Calculations on P-6m2 InSe(0001) on Fm-3m K2SiF6(111) with r²SCAN+rVV10 with HSE06 band edges yield a valence offset (film less substrate) of 4.01 eV and a conduction offset (film less substrate) of -5.09 eV. Calculations on cadmium selenide (100) (F4̄3m) with a cadmium sulfide (100) (F4̄3m) overlayer, fit 4 with HSE06 yield a valence offset (film less substrate) of -0.52 eV. Calculations on barium oxide (100) (Fm3̄m) with a Li₂PdO₂(001) (Immm) overlayer with r²SCAN+rVV10 with HSE06 band edges yield a valence offset (film less substrate) of -0.24 eV and a conduction offset (film less substrate) of -0.22 eV. Calculations on indium antimonide (110) (F4̄3m) with a LiC(101) (Immm) overlayer with r²SCAN+rVV10 with HSE06 band edges yield a valence offset (film less substrate) of -3.38 eV and a conduction offset (film less substrate) of 1.17 eV. Calculations on magnesium aluminate (111) (Fd3̄m) with a RbAgO(100) (I4/mmm) overlayer with r²SCAN+rVV10 with HSE06 band edges yield a valence offset (film less substrate) of 1.40 eV and a conduction offset (film less substrate) of -2.98 eV. Calculations on InGaSb₂(100) (P4̄m2) [zincblende (110)] with a silicon(110) (Fd3̄m) overlayer with r²SCAN+rVV10 with HSE06 band edges yield a valence offset (film less substrate) of -0.42 eV and a conduction offset (film less substrate) of 0.59 eV. With r²SCAN+rVV10 with HSE06 band edges, we obtain for barium calcium tungstate (101) (I4/m) with a RbHoO₂(0001) (R3̄m) overlayer (remark: 4f levels left out) a valence offset (film less substrate) of 0.02 eV and a conduction offset (film less substrate) of 0.84 eV. Calculations on Fm-3m RbF(100) on P63/mmc Al5C3N(0001) with r²SCAN+rVV10 with HSE06 band edges yield a valence offset (film less substrate) of -5.81 eV and a conduction offset (film less substrate) of -0.37 eV.